Simulation summary

crystal  space group  system  functional  change in the relaxation volume on pairing [Å³]  largest displacement of a host atom [Å]  Bader charge of B [e]  shortest B-Cu distance [Å]
Cu (copper)  Fm-3m, No. 225  pair of boron interstitials, 3.96 Å pair in a 108-site cell, 6 Cu in the first shell of each B, 1 host atom common to both  r²SCAN  0.3  0.32  -0.27  1.91